formula, symmetry, functional, result
InBr, "Cmcm, orthorhombic", G0W0 from r2SCAN, "calculated excess of the least direct gap over the band gap by G0W0, before the exciton 0.42 eV"
Rb2AgBiCl6, Fm-3m, r2SCAN+rVV10, density 3.85 g/cm³; energy above competing phases 29 meV/atom; cohesive energy 3.10 eV/atom